Simulation summary

formula; space group; case; method; remark; result
amorphous indium gallium zinc oxide with an atomic ratio of In:Ga:Zn = 3:1:2; -; "In atom (bonded to 6 O; 3.42 Å from the defect) at an O vacancy holding one H (charge +1; as H on metal; the missing O was bonded to 3 In and 1 Zn; nearest metals Zn at 1.8 Å, In at 2.1 Å, In at 2.5 Å, In at 2.6 Å and Zn at 3.6 Å)"; r2SCAN; "not checked against measurements; a learned potential made the glass; without the cell's charged background, about 0.2 eV higher per unit of positive charge; with the core hole its sign may differ"; "In 1s BE shift (initial state only) vs. mean In BE of the defect-free film 0.00 eV; change in the atom's initial-state In 1s binding energy on introducing the defect -0.08 eV"
rock salt-type GaN:Li,Nb (8.33% Li, 8.33% Nb, relative to all cations); -; relaxed lattice parameters and positions (zero stress), one Ga40Li4Nb4N48 SQS, no configurational averaging; HSE06 on r²SCAN+rVV10 geometries; not checked against measurements; "VBM relative to wurtzite, aligned at the anions -0.39 eV; ΔCBM vs. wurtzite, anion alignment 0.37 eV"
amorphous In-Ga-Zn oxide (In:Ga:Zn = 5:1:6); -; "Zn atom (bonded to 5 O; to 4 O without the defect; 3.02 Å from the defect) at an O vacancy (charge +2; the missing O was bonded to 2 In and 2 Zn; nearest metals Zn at 2.0 Å, Zn at 2.4 Å, In at 2.4 Å, In at 2.7 Å and Zn at 3.0 Å)"; LAK on r²SCAN geometries; "such values missed their lab check; a learned potential made the glass; the sign means little, as η is near 1"; QCC C_Q for Zn-67 -25.3 MHz
bare NiAl(110); -; etch step SF6(g) → 2 F (each on 1 Al) + SF4 (on 1 Ni), where the SF4 is held only through its F, with no bond from its S to the surface (SF6 breaking its S-F bond), 0.92 nm² cell; rev-vdW-DF2//r²SCAN+rVV10; not checked against measurements; "reactant adsorption energy before reaction (negative means binding) -0.17 eV; energy change from the separated reactants to the product -3.66 eV"
melt-quenched amorphous InGaZnO4 (quench rate 270 K/ps); -; "O atom (bonded to 2 In and 1 Ga; 3.30 Å from the defect) at an O vacancy (charge 0; the missing O was bonded to 1 In, 2 Ga and 1 Zn; nearest metals Ga at 1.5 Å, Zn at 1.7 Å, Ga at 2.4 Å, In at 2.5 Å and In at 3.5 Å)"; HSE06 on r²SCAN geometries; "such values missed their lab check; a learned potential made the glass"; C_Q (e²qQ/h) of ¹⁷O 5.44 MHz
gaseous LaCl3(PH3); -; name: trichloro(phosphine)lanthanum; ωB97M-V without VV10//ωB97X-D3(BJ); -; permanent dipole moment 1.40 D
Si(111) with a full layer of F, one on each top Si atom; -; etch step (*Si)3SiF + H(g) → (*Si)2SiHF + *Si• (H• breaking the Si-Si back bond), 1.15 nm² surface cell; rev-vdW-DF2//r²SCAN+rVV10; "r2SCAN+rVV10 missed its lab check on barriers; its electronic state is in doubt; semilocal DFT tends to lower or remove radicals' barriers; the saddle may be that of another motion"; reverse reaction barrier 1.07 eV
ZrO2, polar orthorhombic Pca21 structure, O sublattice 4.69% vacant with no charge compensation; -; unclamped Zr32O61 supercell, homogeneous polarization inversion via centrosymmetric Pbcm, O shifting across the cation planes; HSE06 on r²SCAN+rVV10 geometries; -; theoretical band gap (at the transition state) 2.46 eV
reaction Rh(acac)(cod)* → Rh(cod)* + acac* on Rh(111) precovered with 5.1 H per nm²; -; 1.57 nm² cell, acac: acetylacetonate, cod: 1,5-cyclooctadiene; optB88-vdW//rev-vdW-DF2; "the same calculation in rev-vdW-DF2 missed its lab check on clean surfaces' barriers; DFT didn't follow the whole path; an earlier saddle may be higher"; "forward activation barrier from the adsorbed reactant 0.35 eV; ETS − E(gas-phase reactant) -2.31 eV"
one Pd atom on free-standing monolayer h-BN with a single B vacancy whose 3 rim atoms are replaced by O; -; at the transition state for passing through; r²SCAN+rVV10; -; "d⊥ from the sheet mid-plane 1.99 Å; atoms-in-molecules (AIM) charge on Pd 0.08 e; Hirshfeld moment on Pd 0.00 μB; total magnetic moment 0 μB; shortest palladium–boron distance 1.94 Å; shortest palladium–oxygen distance 1.95 Å"
the gas-phase dissociation CH2ClBr → CHClBr + H; -; -; B2GP-PLYP-D3(BJ)//ωB97X-D3(BJ); not checked against measurements; ΔE_diss(0 K) 4.01 eV
anatase titanium dioxide; I4_1/amd, no. 141; selenium substitutional on oxygen, optimal growth conditions for doping, Se at -0.94 eV and O at -3.99 eV on a chemical-potential scale where the pure elements are 0; r²SCAN with HSE06 band edges; "an unsure finite-size correction; not checked against measurements"; E_f(q = +6, EF = E_VBM) -11.47 eV